First-principles data

TaMoSe<sub>4</sub>, nanosheet; LDA (remark: doubtful: it includes the strain energy of another functional's geometry); formation energy from the elements: -0.69 eV atom⁻¹
titanium orthosilicate (TiSiO<sub>4</sub>) in P-3m1; BLYP (remark: doubtful: it includes the strain energy of another functional's geometry); formation energy from the elements: -2.89 eV atom⁻¹
GeBiSb<sub>3</sub>S<sub>7</sub> in P3m1; GGA-PBE (remark: doubtful: it includes the strain energy of another functional's geometry); formation energy from the elements: -0.29 eV atom⁻¹
RbAu<sub>4</sub>In<sub>6</sub> in P-6m2; vdW-DF (remark: doubtful: it includes the strain energy of another functional's geometry); formation energy from the elements: -0.19 eV atom⁻¹
Au8SbAs3 in Amm2; GGA-PBE; formation energy from the elements: 0.13 eV atom⁻¹
hafnium diselenide (HfSe<sub>2</sub>) in P6<sub>3</sub>/mmc; LAK (remark: doubtful: it includes the strain energy of another functional's geometry); formation energy from the elements: -1.25 eV atom⁻¹
Cs2Ge2Cl3Br3 in Cm; LDA; formation energy from the elements: -1.46 eV atom⁻¹
Sc2AlGaO6 in Cm; SevenNet-0 (machine-learned potential); formation energy from the elements: -3.02 eV atom⁻¹
WPtSe<sub>4</sub> in Pmn2<sub>1</sub>; LDA; formation energy from the elements: -0.22 eV atom⁻¹
TiP in Fm-3m, started as rocksalt; AM05 (remark: doubtful: it includes the strain energy of another functional's geometry); formation energy from the elements: -1.16 eV atom⁻¹; vs lab value: TiP (hexagonal, P63/mmc): formation enthalpy -283 kJ/mol (298 K)
ordered ZnTe<sub>0.5</sub>S<sub>0.5</sub> in Cm; r²SCAN; formation energy from the elements: -0.73 eV atom⁻¹
W2SeTe3 in Imm2, Imm2 order with 36% unlike pairs; rev-vdW-DF2; formation energy from the elements: -0.16 eV atom⁻¹
Cd<sub>2</sub>HgS<sub>2</sub>Se in Cm; MACE-MPA-0 (machine-learned potential); formation energy from the elements: -0.48 eV atom⁻¹
Ta2NbC3 in I4/mmm; LDA (remark: doubtful: it includes the strain energy of another functional's geometry); formation energy from the elements: -0.67 eV atom⁻¹
Pd<sub>2</sub>Ni<sub>2</sub>SiGe<sub>3</sub> in Pm; GGA-PBEsol; formation energy from the elements: -0.47 eV atom⁻¹
SnGe3Si2N8 in Pm; GGA-PBEsol (remark: doubtful); formation energy from the elements: -0.42 eV atom⁻¹